DFT results

ordered Na0.5Li0.5H [P4/mmm, No. 123] by PET-OMAD-S (machine-learned potential) => excess enthalpy over a mechanical mixture of Fm-3m NaH and Fm-3m LiH 65.51 meV per atom